At the r²SCAN level, ZrInNiSe3 [Cmcm] shows an E_form of -0.93 eV atom⁻¹.